First-principles data

Calculations on the aluminum–vacancy complex (Al_Zn–V_In) in InGaZnO4 (P2/m, #10) (cation-ordered structure, In site coordinated by 6 O, average distance 2.19 Å, total magnetic moment 1 μB for q = -1 and 0 μB for q = -2) with r2SCAN (remark: from an extrapolated curve; such values missed their lab check) yield a relaxation energy (charge -1, from the geometry of charge -2) of 0.44 eV and a Huang Rhys factor (charge -1, from the geometry of charge -2) of 11.

Calculations on a palladium-for-tin substitution (Pd_Sn) in rutile SnO2 (P42/mnm, #136) (spin magnetic moments of 0 and 1 μB in charge states 0 and -1, respectively) with r2SCAN (remark: one charge would lose its carrier to a band; from an extrapolated curve; such values missed their lab check) yield a relaxation energy (charge -1, from the geometry of charge 0) of 0.89 eV and a Huang Rhys factor (charge -1, from the geometry of charge 0) of 17.

With r2SCAN, we obtain for Si on C's site next to interstitial F in 4H-SiC (P63mc) (on the hexagonal site of C, net spin 1 μB at charge 0 and 0 μB at charge -1) (remark: one charge is never the lowest (negative U); such values missed their lab check) a relaxation energy (charge 0, from the geometry of charge -1) of 0.47 eV, a Huang Rhys factor (charge 0, from the geometry of charge -1) of 9.7, an effective phonon energy (charge 0, along the 0/-1 configuration coordinate) of 42 meV, a relaxation energy (charge -1, from the geometry of charge 0) of 0.64 eV, a Huang Rhys factor (charge -1, from the geometry of charge 0) of 12 and an effective phonon energy (charge -1, along the 0/-1 configuration coordinate) of 51 meV.

Calculations on a fluorine-for-oxygen substitution (F_O) in bixbyite Sc2O3 (spin magnetic moments of 0 and 1 μB in charge states +1 and 0, respectively) with HISS (remark: such values missed their lab check) yield a relaxation energy (charge +1, from the geometry of charge 0) of 1.45 eV, a Huang Rhys factor (charge +1, from the geometry of charge 0) of 30, an effective phonon energy (charge +1, along the +1/0 configuration coordinate) of 44 meV, an effective phonon energy (charge 0, along the +1/0 configuration coordinate) of 42 meV and an emission width at 0 K (hole capture at charge 0) of 0.65 eV.

Calculations on As on Si's site next to interstitial Si in diamond cubic Si (Fd-3m) (net spin 1 μB at charge +2 and 0 μB at charge +1, in a metastable form at charge +1) with HISS (remark: one charge is never the lowest (negative U); it has rearranged away from the named sites; the pair isn't bound at some charges; such values missed their lab check) yield a relaxation energy (charge +2, from the geometry of charge +1) of 0.32 eV, a Huang Rhys factor (charge +2, from the geometry of charge +1) of 15, an effective phonon energy (charge +2, along the +2/+1 configuration coordinate) of 21 meV, a relaxation energy (charge +1, from the geometry of charge +2) of 0.23 eV, a Huang Rhys factor (charge +1, from the geometry of charge +2) of 14 and an effective phonon energy (charge +1, along the +2/+1 configuration coordinate) of 16 meV.

With HISS, we obtain for the carbon–vacancy complex (C_O–V_O) in β-Ga2O3 (C2/m, #12) (O sites with 3 Ga ligands, mean bond length 1.91 Å, and 4 Ga ligands, mean bond length 2.01 Å, net spin moment 0 μB when the charge is +2 and 1 μB when it is +1, metastable geometry at charge +2) (remark: one charge is never the lowest (negative U); such values missed their lab check) a relaxation energy (charge +2, from the geometry of charge +1) of 1.02 eV, a Huang Rhys factor (charge +2, from the geometry of charge +1) of 22, an effective phonon energy (charge +2, along the +2/+1 configuration coordinate) of 40 meV, a relaxation energy (charge +1, from the geometry of charge +2) of 1.03 eV, a Huang Rhys factor (charge +1, from the geometry of charge +2) of 22 and an effective phonon energy (charge +1, along the +2/+1 configuration coordinate) of 40 meV.

Calculations on the tantalum interstitial (Ta_i) in wurtzite GaN (P63mc, #186) (spin magnetic moments of 0 and 1 μB in charge states +3 and +2, respectively) with r2SCAN (remark: the same atoms are lower as another defect; such values missed their lab check) yield a relaxation energy (charge +3, from the geometry of charge +2) of 0.61 eV, a Huang Rhys factor (charge +3, from the geometry of charge +2) of 24, an effective phonon energy (charge +3, along the +3/+2 configuration coordinate) of 21 meV, an effective phonon energy (charge +2, along the +3/+2 configuration coordinate) of 16 meV and an emission width at 0 K (hole capture at charge +2) of 0.33 eV.

Calculations on the germanium–vacancy complex (Ge_Si–V_O) in α-quartz SiO2 (spin magnetic moments of 0 and 1 μB in charge states 0 and -1, respectively) with HISS (remark: the same atoms are lower as another defect; such values missed their lab check) yield a relaxation energy (charge 0, from the geometry of charge -1) of 2.12 eV, a Huang Rhys factor (charge 0, from the geometry of charge -1) of 87, an effective phonon energy (charge 0, along the 0/-1 configuration coordinate) of 21 meV, an effective phonon energy (charge -1, along the 0/-1 configuration coordinate) of 23 meV and an emission width at 0 K (hole capture at charge -1) of 0.63 eV.